First-principles data

formula & functional & height h of Nb above the top atoms of the bare surface [angstrom] & deviation of the niobium atom from the regular lattice position [angstrom] & shortest Nb–Pt distance [angstrom] & Nb Bader charge [e] & greatest distance moved by a host atom [angstrom] \\
\hline
Nb substituting for one Pt atom in the first layer of the Pt(111) surface & rev-vdW-DF2 & -0.11 & 0.11 & 2.67 & 1.57 & 0.07 \\